At the DFT (PBEsol) level, Al5Au2Mg3 (C2/c) shows a net magnetic moment μ of 0.0 Bohr magnetons per atom.
According to r2SCAN meta-GGA, BaFeSn (Pmma) has a formation energy from the elements of -0.4 eV atom⁻¹.
At the r2SCAN meta-GGA level, O6WZn3 (C2/c) shows a formation energy from the elements of -1.9 eV atom⁻¹.
According to r²SCAN+rVV10, Be2Se3Zn (I-4m2) has a net magnetic moment μ of 0.0 Bohr magnetons per atom.
At the r²SCAN+rVV10 level, a (100) slab of RuSe2 (Pa-3) shows a surface energy γ of 1.3 J m⁻².
According to r2SCAN meta-GGA, GaNbO6W (P-421m) has a theoretical density of 7.49 g/cc, a decomposition energy (negative if stable) of 41 meV atom⁻¹ and an E_coh of 6.18 eV atom⁻¹.
According to r²SCAN+U, BMnNi2O5 (P21/m) has a net magnetic moment μ of 0.0 Bohr magnetons per atom.
At the r2SCAN meta-GGA level, Na4O5W (P21/c) shows a formation energy from the elements of -2.2 eV atom⁻¹.
According to r²SCAN+rVV10, a (101) slab of CrS3Y (Pnma) has a surface energy γ of 1.1 J m⁻².
According to r²SCAN+U, BiFeO6Sr2 (P21/c) (gap: HSE06, wavelength: 589, thickness: 500) has a calculated Kane energy parameter of the lowest vertical band-to-band transition of 0.00 eV.
According to r2SCAN meta-GGA, BaZnSnSe4 (Cc) has a theoretical density of 4.88 g/cc, a decomposition energy (negative if stable) of 7 meV atom⁻¹ and an E_coh of 3.54 eV atom⁻¹. Measurements on BaZnSnSe4 (orthorhombic) find a density of 5.081 g/cm³ (calculated from X-ray cell).
At the r²SCAN+rVV10 level, Te3Ti2 (Pbcn) shows a theoretical density of 6.22 g/cc, a decomposition energy (negative if stable) of 98 meV atom⁻¹, an E_coh of 4.24 eV atom⁻¹ and a D(EF) of 0.14 per eV per atom.
At the r2SCAN meta-GGA level, N6Nb4Zr (P6322) (nonmagnetic calculation) shows a theoretical density of 7.23 g/cc, an E_coh of 6.92 eV atom⁻¹ and a D(EF) of 0.036 per eV per atom.
At the r2SCAN meta-GGA level, AuGeLa (P63mc) shows a bulk modulus B0 of 86 GPa.
According to r2SCAN meta-GGA, MnPdBe (P4/mmm) has a theoretical density of 7.66 g/cc, a decomposition energy (negative if stable) of 104 meV atom⁻¹, an E_coh of 4.06 eV atom⁻¹ and a D(EF) of 0.31 per eV per atom.
According to a learned potential, La2NiSi (Amm2) has a MLIP-relaxed energy of the most stable alternative polymorph from a structure search relative to the MLIP-relaxed crystal of 3 meV atom⁻¹.
At the r²SCAN+rVV10 level, AuBaF6 (C2/m) shows an average volume per atom of 15 Å³/atom.
At the r2SCAN meta-GGA level, B2MnMoNb (P4/mbm) shows an average volume per atom of 11 Å³/atom.
At the r2SCAN meta-GGA level, a (001) slab of HMg2Pd2 (Cmce) shows a surface energy γ of 1.2 J m⁻².
According to r2SCAN meta-GGA, KCaAl2F9 (C2221) has a theoretical density of 3.07 g/cc, a decomposition energy (negative if stable) of -7 meV atom⁻¹ and an E_coh of 5.25 eV atom⁻¹.
According to r2SCAN meta-GGA, Na2AlO(BO3) (Pna21) has a theoretical density of 2.49 g/cc and an E_coh of 5.43 eV atom⁻¹.
At the r2SCAN meta-GGA level, CaFe3Mn4O12 (Im-3) shows a net magnetic moment μ of 0.0 Bohr magnetons per atom.
At the r²SCAN+U level, Al2O8Si2V (P-3) shows a maximum atomic magnetic moment μ_max of 2.38 μB, a saturation magnetization of 0.00 T and a min(E_non-FM) − EFM of -1 meV per magnetic atom.
According to r2SCAN meta-GGA, LiPtSn2 (P-3m1) (nonmagnetic calculation) has an average volume per atom of 23 Å³/atom.
At the r2SCAN meta-GGA level, wurtzite CdTe shows a theoretical density of 5.65 g/cc, a decomposition energy (negative if stable) of -331 meV atom⁻¹ and an E_coh of 2.24 eV atom⁻¹. Measurements on CdTe (P63mc) find a density of 5.9 g/cm³ (wurtzite, 300 K). Measurements on CdTe (F-43m) find a cohesive energy of 97 kcal/mol, or 2.1 eV per atom.
According to r²SCAN+rVV10, a (001) slab of Ag3CuSTe (P21) (remark: may be polar) has a surface energy γ of 0.4 J m⁻².
At the r²SCAN+U level, CuMg2O3 (Immm) shows a stabilisation energy of spiral magnetic order with respect to the lowest-energy collinear order of 0.0 meV per magnetic atom, a departure from collinearity between the closest mutually rotated neighbouring moments in the spiral of 0.00 deg and a spin-spiral twist rate q of 0 ° per nm.
According to r2SCAN meta-GGA, Cu2GeO5Pd (P63/mmc) has an average volume per atom of 11 Å³/atom.
At the r2SCAN meta-GGA level, MoP2V (P-6m2) shows an average volume per atom of 14 Å³/atom.
At the r²SCAN+rVV10 level, PtS4Sc2 (P-1) shows a formation energy from the elements of -1.7 eV atom⁻¹.
According to r²SCAN+rVV10, AgS6Sb2Ta (P-1) has a formation energy from the elements of -0.5 eV atom⁻¹.
According to r2SCAN meta-GGA, CFe2GeTh (Cmcm) has a min(E_non-FM) − EFM of -178.4 meV per magnetic atom.